Computed values

Within LAK, Zr<sub>4</sub>Se<sub>2</sub>Te<sub>3</sub>S<sub>3</sub> in Cm (remark: doubtful: it includes the strain energy of another functional's geometry) is found to have an energy of mixing ΔE<sub>mix</sub> (reference states: Zr<sub>2</sub>SeTe<sub>3</sub> and Zr<sub>2</sub>SeS<sub>3</sub>, both in space group Pm) of 10.33 meV/atom.